[PBEsol (partly with r2SCAN force constants) + T-matrix and Boltzmann transport] 4H-SiC [P6_3mc, No. 186], Fe interstitial, 4H, q = +2, n_def = 1×10²⁰ cm⁻³, without phonon-carrier scattering, isotropic average (remark: the same calculation in r2SCAN missed its lab check on dopants that give free carriers; the defect's scattering is probably a little low): lattice thermal conductivity at 300 K (with only the defect's force-constant change, as if it had no mass) = 320 W/(m K)